With r2SCAN+rVV10 with HSE06 band edges, we obtain for monolayer phosphorene/1T-TaS2 (remark: this method failed a lab check: a barrier's change between two contacts, against spectra) an electron barrier of 1.17 eV and a hole barrier of 0.343 eV.
With r2SCAN+rVV10, we obtain for the CaPS3 homobilayer a normal stiffness of 42.0 GPa/nm, a shear stiffness of 9.42 GPa/nm and a gap between the layers' outermost nuclei of 3.22 Å.
Calculations on cubic InP(111)A covered by rhombohedral Ga2O3(0001), lattice match 2 with r2SCAN+rVV10 yield a work of separation of 1.62 J/m², a shortest distance across of 1.58 Å and an interface dipole of -2.28 eV.
Calculations on monolayer WSi2N4/Hf(0001) with r2SCAN+rVV10 with HSE06 band edges (remark: this method failed a lab check: a barrier's change between two contacts, against spectra) yield an electron barrier of 0.781 eV and a hole barrier of 1.91 eV.
With r2SCAN+rVV10, we obtain for trigonal HfS2(0001) covered by fluorite-type NiSi2(111) (remark: this method failed a lab check: work of separation) a work of separation of 0.881 J/m².
Calculations on the Nb-terminated 211 MAX-type Nb2AlC(0001)/Ag(111) interface with r2SCAN+rVV10 yield a work of separation of 3.25 J/m², a work of adhesion (at most twice the metal's surface energy) of 2.48 J/m², a contact angle of 0 degrees and a spacing of 2.49 Å.
With r2SCAN+rVV10, we obtain for tetragonal Y2Ge2O7(001) covered by fcc Cu(100) a shortest distance across of 2.06 Å.
With r2SCAN+rVV10 with HSE06 band edges, we obtain for the cubic GeTe(110)/ferroelectric orthorhombic ZrO2(110) heterojunction a valence offset (film less substrate) of 3.60 eV and a conduction offset (film less substrate) of -1.62 eV.
With r2SCAN, we obtain for YScO3 in Pnma a shear modulus of 89 GPa and a Young's modulus of 230 GPa.
Calculations on monoclinic CuAl(001) covered by hexagonal BaAg5(0001) with r2SCAN+rVV10 yield a work of separation of 2.13 J/m², a shortest distance across of 2.45 Å and a contact potential of -0.410 eV.
With r2SCAN, we obtain for the (10-12) Nb2CP surface in #194 a surface energy of 2.17 J/m².
Calculations on the tetragonal NaMgAs(101)/cubic Si(100) heterojunction, lattice match 2 with r2SCAN+rVV10 with HSE06 band edges yield a valence offset (film less substrate) of -0.530 eV and a conduction offset (film less substrate) of 0.110 eV.
With r2SCAN+rVV10, we obtain for P213 CoSi(110) on Pnma YF3(010) (remark: this method failed a lab check: work of separation) a work of separation of 0.268 J/m².
Calculations on Fm-3m SnTe(100) on P42/mnm TiO2(100) with r2SCAN+rVV10 yield a work of separation of 0.470 J/m², a shortest distance across of 2.37 Å and an interface dipole of -0.860 eV.
With r2SCAN+rVV10, we obtain for R-3m PtCoO2(0001) on R-3c LaAlO3(0001) a shortest distance across of 2.01 Å and an interface dipole of 1.17 eV.
Calculations on I41/amd ScVO4(101) on P-4m2 Ga2AsP(001) [zincblende (100)] with r2SCAN+rVV10 yield a work of separation of 0.913 J/m², a shortest distance across of 1.94 Å and an interface dipole of -1.11 eV.
With r2SCAN+rVV10 with HSE06 band edges, we obtain for I4/m Ti5Se4(100) on P-43m Cu3TaTe4(110) (remark: this method failed a lab check: a barrier's change between two metals on one substrate) an electron barrier of 0.829 eV and a hole barrier of 0.804 eV.
Calculations on monoclinic Ag2SiS3(001) covered by tetragonal MgH2(100) with r2SCAN+rVV10 yield a work of separation of 0.650 J/m², a shortest distance across of 1.80 Å and an interface dipole of -0.226 eV.
Calculations on the cubic La2Hf2O7(110)/monoclinic As2Se3(010) heterojunction with r2SCAN+rVV10 with HSE06 band edges yield a valence offset (film less substrate) of -1.07 eV and a conduction offset (film less substrate) of 2.87 eV.
With r2SCAN+rVV10, we obtain for the (21-30) surface of Hf3Ta2Ge3 in P63/mcm a work function of 4.21 eV.
With HSE06 + spin-orbit coupling, we obtain for Si0.28125Ge0.71875/Si0.5Ge0.5 on Si(001) an electron barrier from the first layer into the second of -0.0816 eV, a hole barrier from the first layer into the second of 0.232 eV, a calculated first layer's gap of 0.630 eV and a calculated second layer's gap of 0.781 eV.
Calculations on a film of amorphous AlO0.6N0.6 on GaN with r2SCAN (remark: a learned potential made the glass) yield an insulator density of 2.86 g/cm³ and an insulator's optical permittivity of 3.42.
Calculations on the SiO2(100) [P4_12_12]/rhombohedral Al2O3(01-12) heterojunction, lattice match 3 with r2SCAN+rVV10 with HSE06 band edges yield a valence offset (film less substrate) of 0.399 eV and a conduction offset (film less substrate) of -0.242 eV.
With HSE06 with spin-orbit coupling where it matters, over all directions, we obtain for ordered GeTe0.875Se0.125 in #160 a mean electron effective mass of 0.23 electron masses.